DFT results

reaction NH3* → NH2* + H* on Ru(0001) precovered with 1.3 dmpd per nm², 1.59 nm² cell, dmpd: 2,4-dimethylpentadienyl by optB88-vdW//rev-vdW-DF2 (remark: the same calculation in rev-vdW-DF2 missed its lab check on clean surfaces' barriers; the clean surface's cell may differ in width) → transition-state energy relative to that on the clean surface, both referenced to the gas phase 0.18 eV
reaction Rh(acac)(cod)* → Rh(CH3C(O)CHC(CH2)O)(cod)* + H* on Rh(111) precovered with 10.2 Si per nm², 1.57 nm² cell, acac: acetylacetonate, cod: 1,5-cyclooctadiene by r2SCAN+rVV10//rev-vdW-DF2 (remark: the same calculation in rev-vdW-DF2 missed its lab check on clean surfaces' barriers; the barrier may be far too high, as the path may not begin at the reactant's lowest pose; only an estimate, as no saddle converged; the slab's lower magnetic state isn't used; it binds differently on the clean surface) → transition-state energy relative to that on the clean surface, both referenced to the gas phase -0.04 eV
the reaction Cu(hfac)(vtms)* → Cu(CF3C(O)CC(CF3)O)(vtms)* + H* on Al-terminated θ-CuAl2(001) precovered with 15.9 Al per nm², 1.83 nm² cell, hfac: hexafluoroacetylacetonate, vtms: vinyltrimethylsilane, SiC5H12 by r2SCAN+rVV10//rev-vdW-DF2 (remark: the same calculation in rev-vdW-DF2 missed its lab check on clean surfaces' barriers; the barrier may be far too high, as the path may not begin at the reactant's lowest pose; the clean surface was searched harder than the layer) → transition-state energy relative to that on the clean surface, both referenced to the gas phase 1.46 eV
reaction C2H2* → 2 CH* on Ir(111) precovered with 7.8 CH per nm², 1.03 nm² surface supercell by RPBE//rev-vdW-DF2 (remark: the barrier may be too high, as the path starts above the reactants' lowest state; the clean surface's value is doubtful) → transition-state energy relative to that on the clean surface, both referenced to the gas phase 1.50 eV
the reaction Ni(CH2CHCH2)(Cp)* → Ni(CH2CHCH2)* + (Cp)* on Ni/Si-terminated NiSi(111) precovered with 13.0 Si per nm², 1.16 nm² cell by r2SCAN+rVV10//rev-vdW-DF2 (remark: the same calculation in rev-vdW-DF2 missed its lab check on clean surfaces' barriers; the clean surface was searched harder than the layer; DFT didn't follow the whole path; it binds differently on the clean surface; the clean surface's value is doubtful) → transition-state energy relative to that on the clean surface, both referenced to the gas phase 2.07 eV
reaction Al(C2H5)3* → Al(C2H5)2* + C2H5* on Al/Ni-terminated NiAl(110) precovered with 6.4 Cl per nm², 0.94 nm² surface supercell by RPBE//rev-vdW-DF2 (remark: the layer rearranges into a higher form than its reference, and a lower one may exist; the search may have missed a lower arrangement of the layer; it binds differently on the clean surface) → transition-state energy relative to that on the clean surface, both referenced to the gas phase 1.04 eV
MoCl2(ads) → MoCl(ads) + Cl(ads) on Mo(110) at a C precoverage of 5.3 nm⁻², 1.12 nm² surface supercell by optB88-vdW//rev-vdW-DF2 (remark: the same calculation in rev-vdW-DF2 missed its lab check on clean surfaces' barriers; the layer has a lower arrangement that the search missed; the layer rearranges into a higher form than its reference, and a lower one may exist) → transition-state energy relative to that on the clean surface, both referenced to the gas phase -0.34 eV
Si3H8(a) → SiH3SiHSiH3(a) + H(a) on Si-terminated t-MoSi2(112) predosed to a coverage of 12.1 O atoms/nm², 1.24 nm² surface supercell by r2SCAN+rVV10//rev-vdW-DF2 (remark: the same calculation in rev-vdW-DF2 missed its lab check on clean surfaces' barriers; the layer has a lower arrangement that the search missed; the surface itself rearranges; may include a further rebuilding of the surface; it binds differently on the clean surface) → transition-state energy relative to that on the clean surface, both referenced to the gas phase 0.60 eV
Cl transfer to the surface (Si2Cl6* → SiCl2SiCl3* + Cl*) on the Si-terminated CoSi2(111) slab with a preadsorbed Co layer of 2.7 atoms nm⁻², periodic surface cell of 1.12 square nanometres by optB88-vdW//rev-vdW-DF2 (remark: the same calculation in rev-vdW-DF2 missed its lab check on clean surfaces' barriers; DFT didn't follow the whole path; the saddle is mainly another motion than the bond's breaking; it binds differently on the clean surface) → transition-state energy relative to that on the clean surface, both referenced to the gas phase -1.37 eV